DFT results

r2SCAN predicts that the As-on-Si defect in atomic layer 2 (site 3, next to 4 Si atoms) of the Si/amorphous Ni0.50Si0.50 junction, sample 4 has a ΔV on dopant incorporation of 2.65 Å^3, an energy remaining after the dopant is removed of 0.00055 eV and an abs(ΔV) remaining after removal of the dopant of 0.23 Å^3. PET-MAD (a learned potential) predicts that interfacial S hopping in Si(001)/SiO2 (model A, charge state +1, path Si⁰-Si¹⁺-O, entry 16: r(Si-Si) = 2.34 Å, θ(Si-O-Si) = 139°) has a ΔEf referenced to the atom in the Si crystal and the host at the same charge q of 0.436 eV and a reaction energy of the hop of 0.718 eV.